Calculated properties

Ba3In2MoO9 [Immm, no. 71] by DFT-r2SCAN => pressure coefficient of the band gap dE_g/dP -11.7 meV/GPa, calculated volume deformation potential of the band gap a_V 1.63 eV, calculated change in the smallest direct energy gap per unit volumetric strain 1.58 eV, hydrostatic bulk modulus 140 GPa
Ag4Se4Si [Cm, no. 8] by DFT-r2SCAN => pressure coefficient of the band gap dE_g/dP 14.3 meV/GPa, calculated volume deformation potential of the band gap a_V -0.63 eV, hydrostatic bulk modulus 43.9 GPa
europium hydride bromide (EuHBr) [P4/nmm, no. 129] by DFT-r2SCAN => pressure coefficient of the band gap dE_g/dP -63.0 meV/GPa, calculated volume deformation potential of the band gap a_V 2.26 eV, calculated change in the smallest direct energy gap per unit volumetric strain 1.98 eV, logarithmic derivative of the magnetic moment with respect to volume 0.00, hydrostatic bulk modulus 35.9 GPa
double perovskite CoO6Pr2Ti by r2SCAN+U (remark: 4f levels left out; 4f moments left out) => pressure coefficient of the band gap dE_g/dP -14.0 meV/GPa, calculated volume deformation potential of the band gap a_V 2.38 eV, calculated change in the smallest direct energy gap per unit volumetric strain 2.63 eV, logarithmic derivative of the magnetic moment with respect to volume 0.02, hydrostatic bulk modulus 170 GPa
CaYAl3O7 [P21] by DFT-r2SCAN => pressure coefficient of the band gap dE_g/dP 26.7 meV/GPa, calculated volume deformation potential of the band gap a_V -3.27 eV, calculated change in the smallest direct energy gap per unit volumetric strain -2.66 eV, hydrostatic bulk modulus 123 GPa
AgDySe2 [I41md, no. 109] by DFT-r2SCAN (remark: 4f levels left out) => pressure coefficient of the band gap dE_g/dP 4.7 meV/GPa, calculated volume deformation potential of the band gap a_V -0.25 eV, hydrostatic bulk modulus 53.7 GPa
Mg3ZrTi2N6 [C2/m] by DFT-r2SCAN => pressure coefficient of the band gap dE_g/dP -4.8 meV/GPa, calculated volume deformation potential of the band gap a_V 1.00 eV, calculated change in the smallest direct energy gap per unit volumetric strain 0.79 eV, hydrostatic bulk modulus 205 GPa
RbGd2CuS4 [Cmcm] by DFT-r2SCAN => pressure coefficient of the band gap dE_g/dP -37.0 meV/GPa, calculated volume deformation potential of the band gap a_V 2.07 eV, calculated change in the smallest direct energy gap per unit volumetric strain 1.68 eV, logarithmic derivative of the magnetic moment with respect to volume 0.01, hydrostatic bulk modulus 56.0 GPa